Computed values

the free ion's multiplets predicts that cubic cerium hexaboride (CeB6) in Pm-3m has an effective paramagnetic moment μ_eff of the isolated f-electron ion at 300 K of 2.6 Bohr magnetons.
G0W0 with spin-orbit coupling gives PbBrCl in Pnma a theoretical band gap of 4.40 eV.
r2SCAN+U gives tetragonal CrTiF6 in P4/mmm (remark: the magnetic order is undecided) a maximum local moment m_max of 2.54 Bohr magnetons, a Js of 0.40 T, a magnitude of the spin polarization at the Fermi level of 100 % and an E(lowest non-FM order) − E(FM) of 1 meV per magnetic atom.
DFT-r2SCAN predicts that CrTh2VS6 in P21/c has a formation energy per atom of -1.83 eV atom⁻¹.
r2SCAN+rVV10 predicts that CuF in F-43m has a maximum local moment m_max of 0.06 Bohr magnetons, a Js of 0.03 T and a magnitude of the spin polarization at the Fermi level of 56 %.
DFT-PBEsol gives cubic Th3InN in Pm-3m a PBEsol temperature derivative of pressure at constant volume and 300 K of 2.56 MPa/K.
DFT-r2SCAN predicts that hexagonal KSrGa2Sn2 in P6_3/mmc has a density ρ of 4.56 g/cm3, an E_hull (compound itself excluded from the hull) of 8 meV/atom, a cohesive energy of 2.94 eV atom⁻¹ and a D(EF) of 0.17 per eV per atom.
DFT-r2SCAN gives tetragonal ordered Cs0.5Li0.5BF4 in P-4 a theoretical band gap of 8.24 eV.